Calculated properties

1. La2Ru4IrB4 [Fmmm]: r2SCAN meta-GGA density of states at the Fermi energy including spin-orbit interaction 0.60 per eV per atom, spin-orbit-corrected cohesive energy E_coh 6.33 eV atom⁻¹
2. Sc2Pt3Si5 [Cmc21]: r2SCAN meta-GGA density of states at the Fermi energy including spin-orbit interaction 0.17 per eV per atom, spin-orbit-corrected cohesive energy E_coh 5.53 eV atom⁻¹
3. Ta2CuAu [Pmm2]: r2SCAN meta-GGA density of states at the Fermi energy including spin-orbit interaction 0.47 per eV per atom
4. LiYbS2 (lithium ytterbium sulfide) [R-3m]: r2SCAN meta-GGA density of states at the Fermi energy including spin-orbit interaction 0.50 per eV per atom
5. Ta2RuPt [C2/m]: r2SCAN meta-GGA density of states at the Fermi energy including spin-orbit interaction 0.68 per eV per atom, spin-orbit-corrected cohesive energy E_coh 7.06 eV atom⁻¹
6. Sr2InSnN [P21/m]: r2SCAN+rVV10 density of states at the Fermi energy including spin-orbit interaction 0.04 per eV per atom
7. Hf2CoAl8 [P4/mmm]: r2SCAN meta-GGA density of states at the Fermi energy including spin-orbit interaction 0.29 per eV per atom, spin-orbit-corrected cohesive energy E_coh 4.56 eV atom⁻¹
8. Co3Sn5Ge [C2/m]: r2SCAN meta-GGA density of states at the Fermi energy including spin-orbit interaction 0.26 per eV per atom
9. LaScSn6 [P4/mmm]: r2SCAN meta-GGA density of states at the Fermi energy including spin-orbit interaction 0.59 per eV per atom
10. LaIr2GeP [P4/nmm]: r2SCAN meta-GGA density of states at the Fermi energy including spin-orbit interaction 0.43 per eV per atom
11. Zr4SnS8 [R-3m]: r2SCAN meta-GGA density of states at the Fermi energy including spin-orbit interaction 0.40 per eV per atom
12. LaPt6Ge3Si [P-6m2]: r2SCAN meta-GGA density of states at the Fermi energy including spin-orbit interaction 0.28 per eV per atom